Computed values

WPtGe2 (Fm-3m) was studied in r2SCAN, where its calculated E_gap equals 0.00 eV. Within PBEsol, NaMgAs (P4/nmm) (+2% biaxial strain in the (001) plane) is found to have a CBM effective mass of 0.11 m_0. B1 ZrN was studied in WC, where its density of states within about 0.2 eV of the Fermi energy equals 0.327 states/eV per atom and its average Fermi velocity equals 10.35 10⁵ m/s. Within PET-OMAD-S (machine-learned potential), Mg2Cd (No. 63) is found to have a polycrystalline transverse sound velocity of 2.015 km/s and a ΘD (elastic) of 244.0 K.